Simulation summary

r²SCAN+rVV10 predicts that a neutral S vacancy (next to 2 Ag, 1 Cr and 2 Ti) in AgCrTiS4 in P2 (28-atom cell) has a net spin moment of the cell of 12 μB and a largest spin moment on one atom of 2.966 μB.
HSE12s predicts that the (100) face of FeRhNi₂ in I4/mmm (film 5.3 angstroms in thickness) has a net magnetic moment of 1.58 μB per atom.
HSE12s gives the (0001) surface of CoNi3Cu2 in P-3m1 (6.1 Å film) a density of states within about 0.2 eV of the Fermi level of 0.343 states/eV per atom, a spin polarisation near the Fermi level of 52.46 % and a largest spin moment on one atom of 2.100 μB.
DFT-LDA gives the (010) face of potassium hexafluoroarsenate(V) in C2/m (film 3.8 angstroms in thickness) an ionization potential of 9.46 eV.
HSE06 hybrid DFT predicts that Cu2AgIn2Sn in P-4m2 has a density of states within about 0.4 eV of the Fermi level of 0.297 states/eV per atom.
r2SCAN meta-GGA gives a neutral Pt-on-Zr antisite defect (14-fold site) in Zr₄PtCu in P4/mmm (relative to the pure elements, supercell of 24 atoms) a formation energy of -0.24 eV.
DFT (PBEsol) predicts that Na incorporated on the Ca sublattice in BaCa₂MgSi₂O₈ in P3̄ (site fraction 1/6) has a net spin moment of the cell of 1 μB and a largest spin moment on one atom of 0.171 μB.
HSE06 hybrid DFT predicts that LiTaCoGa in F4̄3m has a theoretical widest gap near the Fermi level of 1.580 eV and a theoretical gap between filled and empty levels of 1.580 eV.
DFT (PBEsol) gives O incorporated on the C sublattice (next to 3 Hf and 3 Zr) in Hf₂Zr₂C₃ in P1̄ (site fraction 1/12) a density of states within about 0.4 eV of the Fermi level of 0.349 states/eV per atom.
HSE06 hybrid DFT predicts that In₈N₄P₂SbAs in Cm (remark: doubtful: it includes the strain energy of another functional's geometry) has an energy of mixing from In4N2PAs and In4N2PSb in the R3m structure of 3.532 meV/atom.
Experiment gives ZrO2 (phase not stated) a refractive index of 2.13. HSE06+BSE predicts that zirconium(IV) oxide in Pbcn has a binding energy of the lowest direct exciton of 0.611 eV, an energy of the lowest bright exciton of 5.368 eV and a refractive index at 589 nm with excitons of 2.185.
HSE06 hybrid DFT gives a neutral Cu-site vacancy in Hf₃Cu₂Zn₃ in P6̄2m (24 atoms per supercell) a density of states within about 0.4 eV of the Fermi level of 0.641 states/eV per atom.
MACE-MPA-0 (machine-learned potential) predicts that Ti4Fe in I4/m (remark: without LO-TO splitting) has a highest zone-center phonon frequency of 227 cm⁻¹.
Measurements on undoped WS2 (P63/mmc) find a band gap of 1.4 eV (bulk, indirect). B3LYP gives a neutral Ar interstitial defect in 2H-tungsten(IV) sulfide (24 atoms per supercell) a theoretical widest gap near the Fermi level of 1.689 eV and a theoretical gap between filled and empty levels of 1.689 eV.
MACE-MPA-0 (machine-learned potential) gives Sc₃Ru₂Ni in P4/mmm an elastic constant C44 of 43.24 GPa, a Poisson's ratio (Hill average) of 0.305, a longitudinal speed of sound in a polycrystal of 5.572 km/s, a transverse speed of sound in a polycrystal of 2.951 km/s and an elastic Debye temperature of 386.2 K.
DFT-LDA gives the (100) surface of V5Al2 in C2/m (13.7 Å film) a work function of 4.17 eV.